Simulation summary

Task: estimate the result of a mean-field microkinetic model on rev-vdW-DF2 (worse than guessing on published processes) for thermal atomic layer deposition of Ru on Ru(10-11) using RuCp2 and O3 (doses: 10 Pa for 2 s then 100 Pa for 10 s, with 5 s purges) (remark: this model missed its lab check; the model has no sink for the precursor's carbon, so any that stays limits growth; saturation is unsure, as dense layers rebuild the surface; self-limited growth).
Answer: net Ru growth per cycle (200 °C) 1.2 atoms/nm², net Ru growth per cycle (300 °C) 2.1 atoms/nm² and net Ru growth per cycle (400 °C) 2.6 atoms/nm²